Computed values

- TaN (tantalum mononitride) [P-62m, #189], Mg hopping between interstitial positions: r2SCAN q_Bader(Mg) at the transition state 1.54 e, Mg magnetic moment at the saddle point 0 μ_B, relaxation volume at the saddle point 14.0 Å3, minimum Mg-N distance at the transition state 2.03 Å, minimum Mg-Ta distance at the transition state 2.30 Å
- rock-salt magnesia, Ni dopant on a Mg site, charge +2, atom: Mg with 6 O at 2.04 to 2.35 Å, 4.3 Å from the defect: r2SCAN QTAIM atomic charge of Mg in the ground state 1.67 e, defect-induced change in the Bader charge on magnesium 0.00 e
- Os (osmium) [P63/mmc, #194], vacancy-mediated migration of Mg, on Os's site, paired with a vacancy of Os: r2SCAN q_Bader(Mg) at the transition state 1.61 e, Mg magnetic moment at the saddle point 0 μ_B, relaxation volume at the saddle point 1.4 Å3, minimum Mg-Os distance at the transition state 2.69 Å
- Ni3Si [Pm-3m], Mg migration by the vacancy mechanism, on Ni's site, paired with a vacancy of Ni: r2SCAN Q_Bader(Mg), lowest-energy state 1.59 e, m_Mg, lowest-energy state 0 μ_B, relaxation volume in the lowest-energy state 2.9 Å3, closest Mg-Ni contact in the lowest-energy structure 2.41 Å, closest Mg-Si contact in the lowest-energy structure 2.55 Å
- Pd2Si (palladium silicide) [P-62m, #189], Mg dopant on a Si site, the lowest of the inequivalent sites: r2SCAN QTAIM atomic charge q(Mg) 1.59 e, μ(Mg) 0 μ_B, relaxation volume 5.4 Å3, minimum Mg-Pd distance 2.55 Å, minimum Mg-Si distance 3.28 Å
- Ti3SiC2 (titanium silicocarbide) [P63/mmc, #194], Mg hopping between interstitial positions: r2SCAN q_Bader(Mg) at the transition state 1.46 e, Mg magnetic moment at the saddle point 0 μ_B, relaxation volume at the saddle point 16.2 Å3, minimum Mg-Si distance at the transition state 2.47 Å, minimum Mg-Ti distance at the transition state 2.57 Å, minimum Mg-C distance at the transition state 3.19 Å
- zinc-blende GaP [F-43m], Mg on Ga's site next to a vacancy of P, charge 0, atom: Mg with 3 P at 2.49 to 2.51 Å, part of the defect: r2SCAN (remark: the vacancy's electrons may be shared out unevenly) QTAIM atomic charge of Mg in the ground state 1.51 e
- Mg on Nb's site in amorphous Ni60Nb40, mean over sites: r2SCAN (remark: a learned potential made the glass) electrons lost by Mg according to Bader charge analysis 1.56 e, Bader atomic volume of Mg 5.4 Å3, magnetic moment per Mg atom 0 μ_B, nearest-neighbour distance from Mg 2.60 Å